First-principles data

At the DFT-LDA level, Mg<sub>4</sub>SeTe<sub>3</sub> (P3m1, no. 156) (biaxially strained by -1.5% in the (0001) plane, cell otherwise fixed) shows a theoretical smallest valence-to-conduction band gap at the same k-point of 1.951 eV.

According to r2SCAN+D3(BJ), InSc<sub>2</sub>N<sub>3</sub> (P-3m1, no. 164) ((0001) biaxial strain, ε = +2%) has a total (electronic + ionic) dielectric constant of 46.

According to PET-OMat-S (machine-learned potential), Zn2SSe (P3m1) has a volume of 22 Å3/atom.

According to rev-vdW-DF2, antimony triiodide (SbI<sub>3</sub>) (P6<sub>3</sub>, no. 173) (-3.6% uniaxial deformation along [11-20], cell otherwise fixed) has a reciprocal of the direction-averaged inverse hole effective mass of 4.342 m_0, a strain energy per atom of 4.909 meV atom⁻¹ and a uniaxial stress (tension positive) of -1.106 GPa.